Calculated properties

With r²SCAN+rVV10, we obtain for the band of the bend of OH bonded to Hf and Si (mixed with the Si-O stretch of OH bonded to Si; bend of OH bonded to Si; the higher in wavenumber of 2 such; 2 modes per cell) at the reacting site before the step Hf-O-H* + ZnEt2 → Hf-O-ZnEt* + C2H6 (earlier: HfCl4 binds at O-H and loses Cl as HCl, then H2O replaces the grafted group's Cl with OH, releasing HCl (three times)) on hydroxylated α-cristobalite SiO2(101) (single silanols, 4.9 OH/nm²) (1.6 nm² cell) (remark: such values missed their lab check in r2SCAN+rVV10) an ω_harm (intensity-weighted mean) of 1004 cm-1.
With LDA, we obtain for polar o-HfO2 with 12.5% of the cations replaced by La and 3.12% of the O sites left vacant as compensation (clamped to the polar phase's (001) plane at 0% biaxial strain, in its own lowest orientation, one quasi-random Hf28La4O62 cell) (remark: not checked against measurements) a shortest lattice parameter of the pseudocubic cell of 5.049 Å, a length of the middle pseudocubic axis of 5.098 Å and a maximum pseudocubic lattice parameter of 5.211 Å.
Calculations on an interfacial N dangling bond backed by three Ga, with F added, in SiO2 on the polar faces of GaN (1.1 Å into the GaN from interface 2, the N face, (000-1), of GaN against SiO2) with r²SCAN (remark: one site in one model; the site was built around H, so may be tight; a lower structure may be missing; the passivant doesn't stay bonded at the defect; the defect moves or rebonds away from this site; not checked against measurements) yield a binding energy of F relative to a free F atom (positive if bound), charge state -1 before and after binding of 2.12 eV and a F binding energy relative to the gas-phase atom (positive when bound, electron chemical potential at the GaN CBM) of 2.76 eV.
Calculations on a C atom (bonded to 2 H, N and C; C-N 1.51 Å, C-C 1.52 Å) of intact adsorbed Hf(NEtMe)4 on bare AlN (10-10) substrate (coverage 0.59 per nm²) with PBEsol ΔSCF on r²SCAN+rVV10 geometries (remark: its lab check passed, but had no case like this; partly dissociated, with a bond stretched by over 18%; at best metastable, as a reacted form is lower) yield a BE(C 1s) relative to E_vac of the surface prior to adsorption (single-line experimental calibration) of 290.27 eV.
Calculations on an ordered monolayer of the phosphonic acid C12H27O3P (R-PO(OH)2 → RPO3H* + H*, R = dodecyl, H* on a surface anion) on bare tetragonal SrTiO3(001), SrO-ended (2.2 molecules per nm², 2 per cell) with rev-vdW-DF2 (remark: this kind of calculation missed its lab check; such changes were mostly too negative; protons moved, so the layer isn't quite the equation's product; includes a rearrangement of the surface) yield a ΔWF upon coating (vacuum-level offset, band bending not included) of 1.89 eV.
With harmonic transition-state theory on RPBE//rev-vdW-DF2, we obtain for SiH3Cl* dissociation into SiH2Cl* + H* on ScSi(010) (Sc/Si termination, c < a < b setting) (remark: a lower path, on which other bonds change too, may exist; it probably has a faster way to split; only an estimate, as no saddle converged) a lg(k_fwd/s⁻¹) at 200 °C of 7.9, a lg(k_fwd/s⁻¹) at 300 °C of 8.8, a lg(k_fwd/s⁻¹) at 400 °C of 9.4, a lg(k_rev/s⁻¹) at 300 °C, site-normalised, unit coverages of 4.3 and a reactive sticking coefficient at 300 °C (log10) of -1.7.
With PBE0-D3(BJ)//ωB97X-D3(BJ), we obtain for the product complex for the gas-phase ligand-exchange reaction SiBr2(CH3)2 + Al(CH3)3 → SiBr(CH3)3 + Al(CH3)2Br (singlet) (remark: not checked against measurements) a ΔH_298 with respect to the isolated reactants of -130.5 kJ mol⁻¹.
With r²SCAN ΔSCF on r²SCAN+rVV10 geometries, we obtain for a Cl atom (in Cl3Hf; bonded to Hf; Cl-Hf 2.30 Å) of the adsorbed product of the step S-H* + HfCl4 → S-HfCl3* + HCl on Ge(100)-(2×1):H,SH with one of each on every dimer and all SH along the same edge of the row (coverage 0.78 per nm²) (remark: not checked against measurements; the product may have lower forms) a ΔBE(Cl 2p3/2) vs. Cl bonded to Hf in HfCl4(g) of -1.78 eV, an initial-state contribution to the Cl 2p3/2 core-level shift relative to Cl bonded to Hf in gas-phase HfCl4 of -0.32 eV and a final-state contribution to the Cl 2p3/2 core-level shift relative to Cl bonded to Hf in gas-phase HfCl4 of -1.46 eV.